Computed values

| formula | space group | case | method | result |
|---|---|---|---|---|
| InSc$_{2}$F$_{7}$ | Cmmm | - | DFT (r2SCAN) | length of lattice vector a 6.534 angstrom; b-axis lattice constant 10.77 angstrom; c-axis length 4.063 angstrom |
| MoAs2 | C2/m | Ca substituting for Mo, 8.33% Ca | DFT (r2SCAN) | length of lattice vector a 9.170 angstrom; b-axis lattice constant 3.351 angstrom; c-axis length 7.785 angstrom; ⟨d⟩ from the doped site to its 11 NNs 2.921 angstrom; change in average atomic volume 2.536 % |